reaction Ru(C6H6)* → Ru* + C6H6* on Al-terminated RuAl(100) by harmonic transition-state theory on rev-vdW-DF2 (remark: this method missed its lab check on barriers; only an estimate, as no saddle converged) → log10 k_fwd (s⁻¹) at 200 °C -9.1, log10 k_fwd (s⁻¹) at 300 °C -5.3, log10 k_fwd (s⁻¹) at 400 °C -2.5, log10(k_rev/s⁻¹) at 300 °C, per site at unit coverages 5.5
reaction TaNI* → TaN* + I* on N-terminated ε-TaN(10-11) by harmonic transition-state theory on rev-vdW-DF2 (remark: this method missed its lab check on barriers) → log10 k_fwd (s⁻¹) at 200 °C 9.9, log10 k_fwd (s⁻¹) at 300 °C 10.3, log10 k_fwd (s⁻¹) at 400 °C 10.6, log10(k_rev/s⁻¹) at 300 °C, per site at unit coverages 9.6
cyclo[CH2CH2CH2CH2CH]* → cyclo[CH2CH2CH2CHCH]* + H* on Ru(10-15) by harmonic transition-state theory on RPBE//rev-vdW-DF2 → log10 k_fwd (s⁻¹) at 200 °C 12.6, log10 k_fwd (s⁻¹) at 300 °C 12.7, log10 k_fwd (s⁻¹) at 400 °C 12.8, log10(k_rev/s⁻¹) at 300 °C, per site at unit coverages 7.7
breakdown of C2H5 already adsorbed on tungsten (110) into CH3* and CH2* by harmonic transition-state theory on optB88-vdW//rev-vdW-DF2 (remark: the same calculation in rev-vdW-DF2 missed its lab check on barriers) → log10 k_fwd (s⁻¹) at 200 °C 2.6, log10 k_fwd (s⁻¹) at 300 °C 4.6, log10 k_fwd (s⁻¹) at 400 °C 6.1, log10(k_rev/s⁻¹) at 300 °C, per site at unit coverages -1.7
the reaction MoCp(NO)* → Mo(NO)* + (Cp)* on Mo(110) by harmonic transition-state theory on r2SCAN+rVV10//rev-vdW-DF2 (remark: the same calculation in rev-vdW-DF2 missed its lab check on barriers; the path may rise further; only an estimate, as no saddle converged) → log10 k_fwd (s⁻¹) at 200 °C 2.4, log10 k_fwd (s⁻¹) at 300 °C 4.3, log10 k_fwd (s⁻¹) at 400 °C 5.7
the reaction Zr(N(CH3)2)* → Zr(CH3NCH2)* + H* on Si-terminated ZrSi2(021) (axes c < a < b) by harmonic transition-state theory on RPBE//rev-vdW-DF2 (remark: the barrier may be too low, as DFT didn't follow the whole path) → log10 k_fwd (s⁻¹) at 200 °C 1.6, log10 k_fwd (s⁻¹) at 300 °C 3.4, log10 k_fwd (s⁻¹) at 400 °C 4.8, log10(k_rev/s⁻¹) at 300 °C, per site at unit coverages 7.1
fragmentation of adsorbed CHCHCHCCH into CHCCH and C2H2 adspecies on Si-terminated TaSi2(10-12) by harmonic transition-state theory on optB88-vdW//rev-vdW-DF2 (remark: the same calculation in rev-vdW-DF2 missed its lab check on barriers) → log10 k_fwd (s⁻¹) at 200 °C 2.2, log10 k_fwd (s⁻¹) at 300 °C 4.0, log10 k_fwd (s⁻¹) at 400 °C 5.2
RhCl(PF3)2* + Al* → Rh(PF3)2* + AlCl* step on the (211) surface of Rh by harmonic transition-state theory on RPBE//rev-vdW-DF2 (remark: a bond is so stretched that an adsorbate may be little more than its pieces; the barrier may be far too high, as the path may not begin at the reactant's lowest pose; only an estimate, as no saddle converged) → log10 of the forward reaction rate per site in s⁻¹ at unit coverages and 200 °C 8.1, log10 of the forward reaction rate per site in s⁻¹ at unit coverages and 300 °C 8.9, log10 of the forward reaction rate per site in s⁻¹ at unit coverages and 400 °C 9.5
bond scission in Mo(NH3)(CO)* to give Mo(NH3)* and CO* on a β-Mo2N(001) slab terminated by Mo and N atoms by harmonic transition-state theory on optB88-vdW//rev-vdW-DF2 (remark: the same calculation in rev-vdW-DF2 missed its lab check on barriers) → log10 k_fwd (s⁻¹) at 200 °C 7.8, log10 k_fwd (s⁻¹) at 300 °C 8.7, log10 k_fwd (s⁻¹) at 400 °C 9.3, log10(k_rev/s⁻¹) at 300 °C, per site at unit coverages 9.4
the reaction HCN* → CH* + N* on Si-terminated tetragonal WSi2(112) by harmonic transition-state theory on optB88-vdW//rev-vdW-DF2 (remark: the same calculation in rev-vdW-DF2 missed its lab check on barriers; the surface itself rearranges) → log10 k_fwd (s⁻¹) at 200 °C 4.0, log10 k_fwd (s⁻¹) at 300 °C 5.7, log10 k_fwd (s⁻¹) at 400 °C 6.8, log10(k_rev/s⁻¹) at 300 °C, per site at unit coverages -3.8, log10 of the reactive uptake coefficient per gas-surface collision at T = 300 °C 0.0
the reaction Si2H6* → SiH3SiH2* + H* on Cu(111) by harmonic transition-state theory on optB88-vdW//rev-vdW-DF2 (remark: the same calculation in rev-vdW-DF2 missed its lab check on barriers; an adsorbate has partly split; it probably has a faster way to split) → log10 k_fwd (s⁻¹) at 200 °C 12.1, log10 k_fwd (s⁻¹) at 300 °C 12.4, log10 k_fwd (s⁻¹) at 400 °C 12.6
the reaction Ti(CH3)2* → Ti(CH3)* + CH3* on Al-terminated Al3Ti(110) by harmonic transition-state theory on r2SCAN+rVV10//rev-vdW-DF2 (remark: the same calculation in rev-vdW-DF2 missed its lab check on barriers) → log10 k_fwd (s⁻¹) at 200 °C 3.2, log10 k_fwd (s⁻¹) at 300 °C 5.0, log10 k_fwd (s⁻¹) at 400 °C 6.2, log10(k_rev/s⁻¹) at 300 °C, per site at unit coverages 9.4
SiH2CH3* → CH3* + SiH2* step on the Ni-terminated (100) facet of δ-Ni2Si, indexed with b < a < c by harmonic transition-state theory on optB88-vdW//rev-vdW-DF2 (remark: the same calculation in rev-vdW-DF2 missed its lab check on barriers) → log10 k_fwd (s⁻¹) at 200 °C 1.3, log10 k_fwd (s⁻¹) at 300 °C 3.3, log10 k_fwd (s⁻¹) at 400 °C 4.6, log10(k_rev/s⁻¹) at 300 °C, per site at unit coverages 10.6
CHNC* + O* → CNC* + OH* step on the (0001) surface of Co by harmonic transition-state theory on RPBE//rev-vdW-DF2 → log10 of the forward reaction rate per site in s⁻¹ at unit coverages and 200 °C 0.5, log10 of the forward reaction rate per site in s⁻¹ at unit coverages and 300 °C 2.7, log10 of the forward reaction rate per site in s⁻¹ at unit coverages and 400 °C 4.3, log10(k_rev/s⁻¹) at 300 °C, per site at unit coverages 5.8
the reaction CH2CCCH2CHC* → CH2CCCHCHC* + H* on Ir(211) by harmonic transition-state theory on optB88-vdW//rev-vdW-DF2 (remark: the same calculation in rev-vdW-DF2 missed its lab check on barriers) → log10 k_fwd (s⁻¹) at 200 °C 3.6, log10 k_fwd (s⁻¹) at 300 °C 5.4, log10 k_fwd (s⁻¹) at 400 °C 6.6, log10(k_rev/s⁻¹) at 300 °C, per site at unit coverages 2.2
cleavage of chlorine from surface-bound SiCl2F, with SiClF and Cl both staying adsorbed, on tetragonal MoSi2(112) terminated by silicon by harmonic transition-state theory on optB88-vdW//rev-vdW-DF2 (remark: the same calculation in rev-vdW-DF2 missed its lab check on barriers; the saddle has no imaginary mode on a rigid slab) → log10 k_fwd (s⁻¹) at 200 °C 9.6, log10 k_fwd (s⁻¹) at 300 °C 10.1, log10 k_fwd (s⁻¹) at 400 °C 10.4, log10(k_rev/s⁻¹) at 300 °C, per site at unit coverages 8.5
bond scission in adsorbed CH2CH yielding CH2C* + H* on the Si/Ti-terminated (131) plane of the C54 polymorph of TiSi2 (Miller indices for a < b < c) by harmonic transition-state theory on rev-vdW-DF2 (remark: this method missed its lab check on barriers) → log10 k_fwd (s⁻¹) at 200 °C 6.4, log10 k_fwd (s⁻¹) at 300 °C 7.6, log10 k_fwd (s⁻¹) at 400 °C 8.5, log10(k_rev/s⁻¹) at 300 °C, per site at unit coverages 8.9
CH3N* → CH3* + N* on Ni/Si-terminated NiSi(111) by harmonic transition-state theory on r2SCAN+rVV10//rev-vdW-DF2 (remark: the same calculation in rev-vdW-DF2 missed its lab check on barriers) → log10 k_fwd (s⁻¹) at 200 °C -10.1, log10 k_fwd (s⁻¹) at 300 °C -6.0, log10 k_fwd (s⁻¹) at 400 °C -3.1, log10(k_rev/s⁻¹) at 300 °C, per site at unit coverages -11.9
the reaction CHC* → CH* + C* on Co/Si-terminated CoSi(100) precovered with 12.8 Si per nm², 1.17 nm² cell by harmonic transition-state theory on r2SCAN+rVV10//rev-vdW-DF2 (remark: the same calculation in rev-vdW-DF2 missed its lab check on clean surfaces' barriers; the barrier may be too high, as the path starts above the reactants' lowest state; the slab's lower magnetic state isn't used) → log10 k_fwd (s⁻¹) at 200 °C -0.6, log10 k_fwd (s⁻¹) at 300 °C 1.9, log10 k_fwd (s⁻¹) at 400 °C 3.6